Computed values

Formula & Case & Functional & Remark & Impurity segregation energy, bulk Ru interstitial site as zero (negative = exothermic segregation) [eV] \\
\hline
O atom at the [1-210]-axis symmetric tilt grain boundary on the (10-11) plane of hcp Ru & X_Ru substitutional at the GB, distance to GB plane 2.7 Å, one X atom per 0.66 nm² & r²SCAN & this method missed its lab check & -0.23 \\